Formula & Case & Theory & Remark & Result \\
\hline
hydroxylated m-ZrO$_2$($\bar{1}$11) with 4.5 bridging OH/nm² & MoCl5 adsorbed on a full inhibitor layer of (dimethylamino)trimethylsilane (bound by SiMe3(NMe2) + H* → SiC3H9* + C2H7N; 3.0 per nm²), less one molecule per cell,, 1.33 nm² cell & r²SCAN+rVV10 & - & minimum interatomic distance between Cl of the adsorbed molecule and H of the substrate surface 2.22 Å; minimum interatomic distance between Cl of the adsorbed molecule and Zr of the substrate surface 2.77 Å; minimum interatomic distance between Mo of the adsorbed molecule and O of the substrate surface 1.96 Å; Mo height of the precursor above the pristine layer's top heavy atom -0.6 Å; Bader net charge of the adsorbate -0.29 e \\
amorphous Al2O3 with 7.2 OH per nm² & MoCl5 adsorbed on a full inhibitor layer of dichlorodimethylsilane (bound by SiMe2Cl2 + H* → SiC2H6Cl* + HCl; 3.6 per nm²), less one molecule per cell,, 1.11 nm² cell & r²SCAN+rVV10 & one patch of a glass that a learned potential made; the slab has a lower form & minimum interatomic distance between Cl of the adsorbed molecule and H of the substrate surface 2.34 Å; Mo height of the precursor above the pristine layer's top heavy atom 0.3 Å; Bader net charge of the adsorbate -0.01 e \\